Calculated properties

DFT (r2SCAN) run on Ag6SF5 (C2/m) finished: energy width ΔE of the hyperbolic window = 0.26 eV, average interband ε₂ between 800 and 2500 nm = 2.7
DFT (r2SCAN) run on intermetallic Ag5Ga2Sn2 (P-1) finished: energy width ΔE of the hyperbolic window = 0.00 eV, average interband ε₂ between 800 and 2500 nm = 54
DFT (r2SCAN) run on barium platinum gallium antimonide Ba2Pt4GaSb3 (P-4m2) finished: energy width ΔE of the hyperbolic window = 0.00 eV, average interband ε₂ between 800 and 2500 nm = 28
DFT (r2SCAN) run on La2RhAgC (P4/mmm) finished: energy width ΔE of the hyperbolic window = 0.00 eV, average interband ε₂ between 800 and 2500 nm = 21
DFT (r2SCAN) run on intermetallic Nb2RhPd (P4/mmm) finished: energy width ΔE of the hyperbolic window = 0.00 eV, average interband ε₂ between 800 and 2500 nm = 37
DFT (r2SCAN) run on intermetallic SrMg3Rh2 (P6/mmm) finished: energy width ΔE of the hyperbolic window = 0.00 eV, average interband ε₂ between 800 and 2500 nm = 28
DFT (r2SCAN) run on zinc platinum oxide ZnPt2O6 (P-31m) finished: energy width ΔE of the hyperbolic window = 0.00 eV, average interband ε₂ between 800 and 2500 nm = 8.7
DFT (r2SCAN) run on intermetallic PdGa5 (P21/m) finished: energy width ΔE of the hyperbolic window = 0.00 eV, average interband ε₂ between 800 and 2500 nm = 56